First-principles data

Q: What does RPBE at r²SCAN's lattice give for F on O's site next to N on O's site in alpha-SnO (P4/nmm) (charge 0, C2 symmetry, local vibrational mode: the only one) (remark: its lab check passed, but had no case like this)?
A: The harmonic wavenumber (72-site cell, one k-point) is 551 cm-1.

Task: estimate the rev-vdW-DF2 result for the band of the Hf-N stretch of N bonded to two C and Hf (mixed with the rock of CH3 bonded to N; 2 modes per cell) at the reacting site after the step Hf-O-H* + Hf(NMe2)4 → Hf-O-Hf(NMe2)3* + HNMe2 (earlier: HfCl4 binds at O-H and loses Cl as HCl, then H2O replaces the grafted group's Cl with OH, releasing HCl (three times)) on α-cristobalite SiO$_{2}$(101) with a single-silanol density of 4.9 nm⁻² (1.6 nm² cell) (remark: such values missed their lab check in r2SCAN+rVV10; the product may have lower forms).
Answer: harmonic wavenumber (intensity-weighted mean) 524 cm-1

Q: What does DFT-r2SCAN give for a Si$_{\mathrm{Y}}$-Si$_{\mathrm{Y}}$ pair in cubic yttrium sesquioxide (charge +2, C1 symmetry, local vibrational mode: the 2nd highest of 8) (remark: its lab check passed, but had no case like this)?
A: The harmonic wavenumber is 822 cm-1, the harmonic wavenumber (³⁰Si in place of ²⁸Si at both of the defect's Si) is 810 cm-1 and the harmonic wavenumber (¹⁸O in place of ¹⁶O at an O 1.66 Å from the defect's Si) is 807 cm-1.

Q: What does DFT-PBEsol give for a Sb$_{\mathrm{Ge}}$-Si$_{\mathrm{Ge}}$ pair in germanium (Ge) (at the measured lattice, charge +1, C3v symmetry, local vibrational mode: the highest of 2, 2-fold degenerate)?
A: The harmonic wavenumber (64-site cell, one k-point) is 382 cm-1.

Q: What does RPBE at r²SCAN's lattice give for a Sc$_{\mathrm{Al}}$-N$_{\mathrm{i}}$ pair in aluminium nitride (AlN) (charge -1, Cs symmetry, local vibrational mode: the highest of 2)?
A: The harmonic wavenumber is 1106 cm-1.

Task: estimate the r²SCAN+rVV10 result for the band of the bend of CH bonded to two C and Ru (mixed with the C-C stretch of CH bonded to two C and Ru; the 4th highest in wavenumber of 6 such; 2 modes per cell) at the reacting site after the step O-H* + RuCp2 → O-Ru(C5H5)* + CpH on hydroxylated ($\bar{1}$11) surface of monoclinic HfO$_{2}$ with 2.3 terminal OH/nm² and 2.3 bridging OH/nm² (1.3 nm² cell) (remark: such values missed their lab check in r2SCAN+rVV10; the product may have lower forms).
Answer: harmonic wavenumber (intensity-weighted mean) 1006 cm-1 and harmonic wavenumber with D in place of H 778 cm-1

Task: estimate the rev-vdW-DF2 result for the band of the twist of NH2 bonded to two Ru (one mode per cell) at the reacting site before the step NH2* → NH* + H* (earlier: NH2 is adsorbed alone) on pristine Ru(0001) slab (1.0 nm² cell) (remark: such values missed their lab check in r2SCAN+rVV10).
Answer: harmonic wavenumber 609 cm-1

Q: What does r²SCAN+rVV10 give for the band of the skeletal bend at C bonded to three C and N (mixed with the rock of CH3 bonded to C; the highest in wavenumber of 3 such; one mode per cell) at the reacting site before the step O-SiH2(NHtBu)* + H2O → O-SiH2(OH)* + tBuNH2 (earlier: SiH2(NHtBu)2 binds at O-H and loses NHtBu as tBuNH2) on amorphous InGaZnO$_{4}$ slab bearing 6.9 OH per square nanometer of surface (1.2 nm² cell) (remark: such values missed their lab check in r2SCAN+rVV10; one small patch, and a learned potential made the glass)?
A: The harmonic wavenumber is 462 cm-1 and the harmonic wavenumber with D in place of H is 390 cm-1.

Task: estimate the DFT-PBEsol result for the band of the O-H stretch of OH bonded to two Al (the lower in wavenumber of 2 such; 3 modes per cell) at the reacting site before the step Ru(dmbd)(CO)3 → Ru(dmbd)(CO)2* + CO (dmbd = 2,3-dimethylbutadiene) on hydroxylated α-Al$_{2}$O$_{3}$(0001) (15.3 bridging OH/nm²) (1.4 nm² cell) (remark: such values missed their lab check in r2SCAN+rVV10).
Answer: harmonic wavenumber (intensity-weighted mean) 3675 cm-1

Q: What does HSE06 at r²SCAN's lattice give for a Si$_{\mathrm{La}}$-Y$_{\mathrm{La}}$ pair in hexagonal lanthanum sesquioxide (P$\bar{3}$m1, trigonal) (charge +1, C1 but nearly Cs symmetry, local vibrational mode: the highest of 4, mainly a stretch of O-Si) (remark: its lab check passed, but had no case like this)?
A: The harmonic wavenumber is 887 cm-1.

Task: estimate the HSE06 at r²SCAN's lattice result for B on Mg's site next to Li on Mg's site in MgO (Fm-3m) (charge 0, Cs symmetry, local vibrational mode: the highest of 4) (remark: its lab check passed, but had no case like this).
Answer: harmonic wavenumber 1231 cm-1

Q: What does HSE06 at r²SCAN's lattice give for a Si$_{\mathrm{Ga}}$-Si$_{\mathrm{Ga}}$ pair in gallium monophosphide (GaP) (charge +1, C2v symmetry, local vibrational mode: the 3rd highest of 6, shared by the defect's Si and Si)?
A: The harmonic wavenumber (64-site cell, one k-point) is 462 cm-1.

Task: estimate the PBEsol at r²SCAN's lattice result for a B$_{\mathrm{Ga}}$-Cd$_{\mathrm{Ga}}$ pair in gallium mononitride (GaN) (charge -1, C1 symmetry, local vibrational mode: the highest of 7, mainly a stretch of N-B).
Answer: harmonic wavenumber 828 cm-1

Task: estimate the RPBE result for N on S's site next to Ta on W's site in 2H-WS2 (P63/mmc) (2H polytype, at the measured lattice, charge -1, Cs symmetry, local vibrational mode: the 2nd highest of 4, mainly a stretch of Ta-N).
Answer: harmonic wavenumber 590 cm-1

Task: estimate the r²SCAN+rVV10 result for the band of the symmetric N-H stretch of NH2 bonded to Ge (one mode per cell) at the reacting site after the step NH3(g) → NH2* + H* (at neighbouring atoms of two dimers in one row (bare Ge and bare Ge)) on bare Si(001)-2×1 (2.4 nm² cell) (remark: the product may have lower forms).
Answer: harmonic wavenumber 3452 cm-1, anharmonic wavenumber (Morse estimate) 3292 cm-1 and harmonic wavenumber with D in place of H 2494 cm-1

Q: What does r²SCAN+rVV10 give for the band of the bend of CH bonded to two C and Ru (the 2nd highest in wavenumber of 6 such; one mode per cell) at the reacting site after the step RuCp2 → Ru(C5H5)* + C5H5* on Ir(111)-(2×2)-O (fcc hollow, 1/4 ML) (1.0 nm² cell) (remark: such values missed their lab check in r2SCAN+rVV10; the product may have lower forms)?
A: The harmonic wavenumber is 1269 cm-1 and the harmonic wavenumber with D in place of H is 996 cm-1.

Task: estimate the rev-vdW-DF2 result for the band of the symmetric N-H stretch of weakly hydrogen-bonded NH2 bonded to Si (3 modes per cell) at the reacting site before the step N-H* + Si(nPr)(OMe)3 → N-Si(nPr)(OMe)2* + MeOH on (0001) surface of β-Si$_{3}$N$_{4}$ bearing 6.0 NH$_{2}$ and 6.0 NH per square nanometer (1.5 nm² cell) (remark: such values missed their lab check in r2SCAN+rVV10).
Answer: harmonic wavenumber (intensity-weighted mean) 3391 cm-1

Task: estimate the r²SCAN+rVV10 result for the band of the C-C stretch of CH bonded to two C and Rh (mixed with the bend of CH bonded to two C and Rh; the higher in wavenumber of 2 such; 2 modes per cell) at the reacting site before the step C5H5* + H* → CpH (earlier: CpH dissociates at a bond to H) on bare Rh(111) (1.0 nm² cell) (remark: such values missed their lab check in r2SCAN+rVV10).
Answer: harmonic wavenumber (intensity-weighted mean) 1302 cm-1 and harmonic wavenumber with D in place of H 1248 cm-1

Q: What does HSE06 at r²SCAN's lattice give for a pair made of a vanadium-for-Si substitution and a H interstitial in 4H-carborundum (P6$_{3}$mc, hexagonal) (4H polytype, charge -1, nearly C3v symmetry, local vibrational mode: the highest of 3, mainly a stretch of V-H)?
A: The harmonic wavenumber is 1808 cm-1.

Q: What does HSE06 at r²SCAN's lattice give for an O$_{\mathrm{As}}$-Si$_{\mathrm{Ga}}$ pair in gallium monoarsenide (GaAs) (charge 0, Cs symmetry, local vibrational mode: the highest of 4, shared by the defect's O and Si)?
A: The harmonic wavenumber (64-site cell, one k-point) is 892 cm-1.

Task: estimate the DFT-PBEsol result for the band of the rock of CH3 bonded to three Mo (mixed with the symmetric Mo-C stretch of CH3 bonded to three Mo; the lower in wavenumber of 2 such; one mode per cell) at the reacting site after the step GaMe3 → GaMe2* + Me* on pristine Mo(110) slab (1.1 nm² cell) (remark: such values missed their lab check in r2SCAN+rVV10; the product may have lower forms).
Answer: harmonic wavenumber 367 cm-1

Task: estimate the RPBE at r²SCAN's lattice result for a N$_{\mathrm{O}}$-W$_{\mathrm{In}}$ pair in cubic diindium trioxide (charge +2, C1 symmetry, local vibrational mode: the 3rd highest of 6, mostly of atoms other than the defect's N) (remark: its lab check passed, but had no case like this; may lie within the host's longitudinal optical band).
Answer: harmonic wavenumber 642 cm-1

Q: What does RPBE at r²SCAN's lattice give for an O$_{\mathrm{As}}$-V$_{\mathrm{Al}}$ pair in aluminium arsenide (AlAs) (charge 0, C3v symmetry, local vibrational mode: the 3rd highest of 5, mostly of atoms other than the defect's O, 2-fold degenerate, in a phonon gap) (remark: its lab check passed, but had no case like this; the ground state's spin is unsure)?
A: The harmonic wavenumber (64-site cell, one k-point) is 314 cm-1.

Q: What does PBEsol at r²SCAN's lattice give for a W$_{\mathrm{Hf}}$-H$_{\mathrm{i}}$ pair in hafnium zirconate (HfZrO$_{4}$) (Pc, monoclinic) (polar orthorhombic phase, Hf and Zr in alternate (001) planes, charge +1, C1 symmetry, local vibrational mode: the 3rd highest of 3, a bend or wag of H across its bond to O) (remark: may lie within the host's longitudinal optical band)?
A: The harmonic wavenumber is 782 cm-1.

Q: What does PBEsol at r²SCAN's lattice give for a N$_{\mathrm{C}}$-H$_{\mathrm{i}}$ pair in cubic diamond (carbon) (charge +1, C3v symmetry, local vibrational mode: the only one, mainly a stretch of N-H) (remark: rough, as the stretch pulls hard on its neighbours)?
A: The harmonic wavenumber is 2679 cm-1.